Simulation summary

B2 N1 P1 in No. 156 | DFT-PBEsol (remark: doubtful: the gap is so narrow that the bands may be crossed or inverted) | calculated minimum direct band gap: 0.906 eV
B3 Ge3 Sc1 in No. 160 | PET-OMat-S (machine-learned potential) | average volume per atom: 16.9 Å³/atom
Ga3 In1 S2 Se2 in No. 156 | optB88-vdW | B_0: 31 GPa
BaSnHf2O6 in Amm2 | DFT-PBE | a: 8.362 angstrom | b lattice parameter: 5.913 angstrom | length of lattice vector c: 6.006 angstrom | mass per unit volume: 7.930 g/cm³ | mean nearest-neighbour (NN) spacing: 2.156 angstrom | min. Ba–1NN distance: 2.862 angstrom
Ge1 N4 Si2 in No. 11, -1.2% biaxial strain in the (100) plane | DFT-PBEsol | d_max from Si to its first coordination shell: 1.741 angstrom | out-of-plane strain ε_⊥ for the (100) orientation: 0.922 %
La2 Mn9 Pb6 Tb1 in No. 191 | DFT-PBE | formation energy per atom: 0.24 eV per atom
Ba1 F4 Sr1 in No. 123 | DFT-PBE | static dielectric constant ε_0: 8.6
Ag9 Bi1 Ga1 In1 in No. 156 | PW91 | density of states within about 0.4 eV of the Fermi energy: 0.333 states/eV per atom
BaPbSn2O6 in P4/mmm, -1.6% biaxial strain in the (001) plane | DFT-PBE | calculated minimum direct band gap: 1.614 eV
I2 N2 Pd3 Y1 in No. 9 | DFT-PBE | formation energy per atom: -0.18 eV per atom
zinc tin trioxide (ZnSnO₃) in No. 161 | PBE+D3(BJ) (remark: doubtful) | direction-averaged hole mass m_h (harmonic mean): 2.638 m_0
S4 Sn1 W1, ultrathin sheet | BLYP | calculated band gap E_g: 0.00 eV
hexagonal gallium monotelluride in No. 194 | rev-vdW-DF2 (remark: doubtful) | elastic constant C44: 8.92 GPa | Voigt-Reuss-Hill Poisson ratio ν_VRH: 0.230
Ge1 Si3 in No. 160, +1.5% biaxial strain in the (0001) plane | DFT (r2SCAN) | calculated minimum direct band gap: 0.987 eV
I2 S1 Sb2 Se1 in No. 31, -2% biaxial strain in the (001) plane | PBEsol+D3(BJ) | calculated minimum direct band gap: 1.398 eV
Ge1 O4 Si1 in No. 113 | DFT-PBE | wavenumber of the lowest-lying optical phonon at the Brillouin zone centre (negative if imaginary): 189.7 cm^-1 | average electronic part of the relative permittivity: 3.945 | zero-frequency electronic refractive index (directional average): 1.986 | signed birefringence (n_ε − n_ω): 0.070